Calculated properties

Formula	Symmetry	Case	Functional	Remark	Result
adsorbed Bi atom (Bi_ad) on free-standing monolayer 1T-ZrS2	-	-	dielectric-dependent range-separated hybrid r²SCAN	such values missed their lab check	charge-state transition level (0/-) referenced to the VBM 2.45 eV; charge-state transition level (0/-) under the CBM 0.41 eV; (0/-1) charge transition level relative to the vacuum level -5.05 eV
AlCl3 adsorbed on bare amorphous Al2O3	-	coverage 0.90 per nm², intact	HSE06-D3//r²SCAN+rVV10	not checked against measurements; partly dissociated, with a bond stretched by over 18%; one small patch, and a learned potential made the glass; a bond of the surface opens	adsorption energy relative to ½ Al2Cl6 -2.90 eV
theta-CuAl2	I4/mcm	Rh on Al's site	PBEsol	not checked against measurements	minimum principal component of the elastic dipole tensor (positive = expansive) -8.5 eV; intermediate eigenvalue of the elastic dipole tensor (positive for lattice expansion) -2.1 eV; maximum eigenvalue of the elastic dipole tensor P_ij (positive = expansive) -0.5 eV
AlMe3 adsorbed on bare 4H-SiC(11-20)	-	coverage 0.93 per nm², intact	r²SCAN+rVV10	-	Bader net charge on the adsorbed molecule or its fragments 0.05 e; adsorption-induced vacuum level shift -1.17 eV
Si (silicon)	-	interstitial hydrogen (H_i), lowest-energy structure taken separately for each charge	DD-r²SCAN	-	trace of the relaxation volume tensor for q = +1, E_F at the VBM 9.2 Å^3; relaxation volume ΔV_rel of the +1 charge state, Fermi energy at the conduction band edge 6.5 Å^3; rate of change of the formation energy with equibiaxial tensile strain in (001), charge +1, Fermi level at the top of the valence band -72 meV/%; dE_f/dε for uniaxial stress ∥ [110] (ε > 0 in tension, q = +1, E_F = E_VBM, min. over orientations) -50 meV/%; strain coefficient of the formation energy (tension positive) for uniaxial loading along [110] with free lateral relaxation, most positive over orientations, charge +1, Fermi level at E_V -17 meV/%
amorphous In-Ga-Zn oxide (In:Ga:Zn = 4:1:1)	-	O atom (bonded to 3 In and 1 Zn; 2.64 Å from the defect) at interstitial H (charge -1; as a hydroxyl; nearest metals Zn at 2.3 Å, In at 2.5 Å, In at 2.6 Å, In at 2.6 Å and In at 2.8 Å)	LAK on r²SCAN geometries	such values missed their lab check; a learned potential made the glass; it may ionize in a larger cell; metals trap two of the electrons, and in HSE06 such forms are almost never as stable as charge +1	¹⁷O NMR quadrupolar coupling parameter C_Q 2.98 MHz
H–I bond scission of HI* to H* + I* over the Al/Co termination of CoAl(110)	-	-	harmonic transition-state theory on optB88-vdW//rev-vdW-DF2	the same calculation in rev-vdW-DF2 missed its lab check on barriers; the saddle is mainly another motion than the bond's breaking	200 °C forward rate constant, log10(k/s⁻¹) 12.1; 300 °C forward rate constant, log10(k/s⁻¹) 12.1; 400 °C forward rate constant, log10(k/s⁻¹) 12.2; log10 of the reverse rate coefficient in s⁻¹ per surface site at 300 °C, for unit coverages of the reacting species -6.6; base-10 logarithm of the reactive sticking coefficient at 300 °C 0.0
rutile SnO2	P42/mnm	interstitial Fe	r²SCAN with HSE06 band edges	a lower state may be missing; an unsure finite-size correction	zero-phonon line for hole capture in charge state +2 1.62 eV; lattice relaxation energy for hole capture by the +2 charge state 1.04 eV; mean phonon energy ħω for hole capture at q = +2 59 meV; Huang–Rhys factor (lower bound) for hole capture in the +2 charge state 17.6; classical barrier height E_b for nonradiative h⁺ capture at q = +2 0.08 eV
HCO on the (111) surface of copper	-	-	r²SCAN+rVV10//rev-vdW-DF2	the same calculation in rev-vdW-DF2 missed its lab check	formation energy referenced to gas-phase CH4, H2O and H2 2.57 eV
Si-terminated IrSi(011) with adsorbed cyclo[C(CH2CH3)(SiI3)CHCHCHCH] (axes b < a < c)	-	-	rev-vdW-DF2	this method missed its lab check on binding energies	adsorption Gibbs free energy ΔG_ads(T, p) at T = 200 °C and p = 10 Pa, harmonic approximation -0.26 eV; adsorption Gibbs free energy ΔG_ads(T, p) at T = 300 °C and p = 10 Pa, harmonic approximation 0.08 eV; adsorption Gibbs free energy ΔG_ads(T, p) at T = 400 °C and p = 10 Pa, harmonic approximation 0.42 eV
α-cristobalite SiO2(101) with 4.9 single silanols per nm²	-	band of the symmetric C-H stretch of CH3 bonded to C (one mode per cell) at the reacting site after the step O-H* + Ru(EtCp)(dmpd) → O-Ru(EtCp)* + Hdmpd (dmpd = 2,4-dimethylpentadienyl), 1.6 nm² cell	rev-vdW-DF2	the product may have lower forms	avg. bond length (stretching bonds) 1.102 Å
reaction Ir(MeCp)(cod)* → Ir(cyclo[C(CH2)CHCHCHCH])(cod)* + H* on Ir(111)	-	cod: 1,5-cyclooctadiene	harmonic transition-state theory on r²SCAN+rVV10//rev-vdW-DF2	the same calculation in rev-vdW-DF2 missed its lab check on barriers	200 °C forward rate constant, log10(k/s⁻¹) 7.2; 300 °C forward rate constant, log10(k/s⁻¹) 8.2; 400 °C forward rate constant, log10(k/s⁻¹) 8.9; log10 of the reverse rate coefficient in s⁻¹ per surface site at 300 °C, for unit coverages of the reacting species -18.7; base-10 logarithm of the reactive sticking coefficient at 300 °C 0.0
zinc blende Al0.67Sc0.33N doped with 2.08% In on the cation sites	-	σ = 0, single SQS configuration, Al31Sc16InN48	r²SCAN+rVV10	not checked against measurements	energy difference from the wurtzite phase, E − E_wurtzite 99.9 meV per formula unit
the gas-phase dissociative ionization e⁻ + TiEtCl2 → TiEtCl + Cl⁺ + 2 e⁻	-	-	PBE0-D3(BJ)//ωB97X-D3(BJ)	not checked against measurements	0 K thermochemical threshold energy 17.77 eV
the gas-phase dissociative electron attachment e⁻ + AuMe(CNMe) → AuMe + CNMe⁻ (as loosely held pieces)	-	CNMe: methyl isocyanide	CCSD(T)//ωB97X-D3(BJ)	not checked against measurements	0 K thermochemical threshold energy 1.94 eV
the gas-phase reaction Al(CH3)Cl2 → AlCl2 + CH3	-	-	rev-vdW-DF2//PBE0-D3(BJ)	not checked against measurements	ΔH_rxn at 298 K 329.9 kJ mol⁻¹
aqueous-phase germanium–silicon bond oxidation of Ge(OSiH3)(SiH3)2-SiH3 (a model cluster for SiGe covered by its native oxide) with H2O2 as the oxidant	-	multistep oxidation in 1 M etchant with 3 extra explicit solvent waters	ωB97M-V/C-PCM//B3LYP-D4	this method missed its lab check; no saddle was found, so a constrained structure stands in for it	Gibbs free energy change ΔG on going from the separated reactants to the second TS (Ge–Si scission) at 25 °C 83.7 kJ mol⁻¹
amorphous oxide with a metal composition of In:Ga:Zn = 1:1:2	-	In atom (bonded to 5 O; to 6 O without the defect; 2.48 Å from the defect) at an O vacancy holding two H (charge 0; as two H on metals; the missing O was bonded to 3 In and 1 Zn; nearest metals In at 2.1 Å, Zn at 2.3 Å, In at 2.5 Å, In at 2.6 Å and Zn at 3.4 Å)	r²SCAN	not checked against measurements; a learned potential made the glass; includes a lasting rearrangement of the glass; with the core hole its sign may differ	In 1s binding energy shift in the initial-state approximation, relative to the In mean in the pristine film 0.21 eV; defect-induced initial-state shift in the In 1s binding energy of the same atom -0.02 eV
H_i in a supercell of m-HfO2(010) between Pt(111) electrode slabs	-	m-HfO2, interface 2, distance to outer electrode plane 8.8 Å, defect density 9.4×10¹³/cm²	LAK	one site in one model; run without spin; only one void was searched; not checked against measurements	defect formation energy for electrons exchanged with the electrode Fermi level, with respect to H2 molecules 0.67 eV
H-terminated Ge(110) (one H per surface Ge atom)	-	etch step (*Ge)(*GeH)2GeH + HF(g) → (*Ge)(*GeH)GeHF + *GeH2 (HF breaking the Ge-Ge chain bond), cell area 1.36 nm²	transition-state theory on rev-vdW-DF2//r²SCAN+rVV10	r2SCAN+rVV10 missed its lab check on barriers	log10(r/s⁻¹) for barrier crossing per vacant site from the gas at 1 Torr and 25 °C -23.5; log10(r/s⁻¹) for barrier crossing per vacant site from the gas at 1 Torr and 250 °C -11.9; log10(r/s⁻¹) for barrier crossing per vacant site from the gas at 1 Torr and 600 °C -5.7; base-10 logarithm of the first-order rate constant in s⁻¹ for reaction of the adsorbed reactant at 25 °C -16.6
cubic Al3Sc (scandium trialuminide)	Pm-3m	free-standing (111) slab, 0.47 nm thick,, 2 monolayers	PBEsol on rescaled r²SCAN geometries	-	electronic density of states at the Fermi energy, N(E_F) 1.09 states/(eV atom)
peroxide defect formed by hole self-trapping (charge state +2) in amorphous In-Ga-Zn-O (In:Ga:Zn = 2:3:1)	-	charge +2, as a peroxide ion, with O bonded to Ga at 1.91 Å, Ga at 2.11 Å, and O bonded to Zn at 1.92 Å, In at 2.06 Å	r²SCAN	a learned potential made the glass; the holes would rather be in the valence band	oxygen–oxygen bond length 1.476 Å; highest harmonic wavenumber of the defect with the host atoms frozen 869 cm-1; average Bader effective charge of the O in question -0.70 e
LuGe2	Cmcm	(011) top surface, current in that plane and perpendicular to [100], single crystal with fully diffuse surfaces	r²SCAN + a Boltzmann size-effect model	not checked against measurements; its bulk resistivity comes from a calculation that missed its lab check	295 K resistivity of a square nanowire, 5 nm × 5 nm cross-section 95.8 μΩ-cm; 295 K resistivity of a square nanowire, 10 nm × 10 nm cross-section 69.0 μΩ-cm; 295 K resistivity of a square nanowire, 20 nm × 20 nm cross-section 56.0 μΩ-cm
N on O's site with added H near the interface of amorphous SiO2 on amorphous InGaZnO4 (model 2)	-	1.5 Å into the amorphous InGaZnO4 from interface 1	HISS	one site in one model; the passivant doesn't stay bonded at the defect; a nearby site is lower; a lower state of another sort isn't counted; includes a wider rearrangement of the stack; an unsure charge correction; its depth differs with its charge; not checked against measurements	energy released on binding a free H atom, with the Fermi level at mid-gap of amorphous InGaZnO4 4.86 eV